Computed values

CsRbW4O12 in F-43m by PBE (remark: doubtful: it includes the strain energy of another functional's geometry) => ΔH_mix relative to CsW2O6 (Fd-3m) and RbW2O6 (Fd-3m) 0.049 meV atom⁻¹
Ti3Nb2N5(001) surface in Immm, 15.2 Å thick by PBEsol => WF 3.53 eV
HfTiSi2(100) surface in Pmn2_1, 5.5 Å thick by r2SCAN => WF 3.96 eV
α-quartz SiO2 in P3221, (0001) surface, 11.0 Å film by HSE06@PBE => ionisation energy 9.76 eV; vs lab value: SiO2 (amorphous): ionisation energy 9.4 eV
Na2ClF(110) surface in P4/mmm, 5.3 Å thick by PBE => mean nearest-neighbor separation 2.436 Å, extent of the slab's atomic coordinates along the surface normal 3.246 Å, shortest interatomic distance 2.207 Å
Ga2AlAs2Sb in P3m1 by PBE => a 4.180 Å, c 10.25 Å
Al2Pd3 in I4/mmm, (110) surface, 8.7 Å film by PBE => WF 4.76 eV
rock-salt magnesium monosulfide(110) surface in Fm-3m, 3.7 Å thick by PBEsol => E_surf 0.77 J/m^2
SnGeSi2O8 in Pm, Al incorporated on the Si sublattice (Al(Si)) (site 1 of 2), with 25% aluminum by WC (remark: doubtful) => M_tot per cell 0.125 μ_B, largest on-site spin moment 0.022 μ_B
In6AsP2Sb3 in P31m by PET-OMAD-S (machine-learned potential) => incompressibility 49 GPa
Tl2AlInSe4(100) surface in I-42m, 4.0 Å thick by HSE06@PBE => theoretical smallest valence-to-conduction band gap at the same k-point 1.671 eV
SnTe5, ultrathin sheet by PBE => E_form 0.08 eV atom⁻¹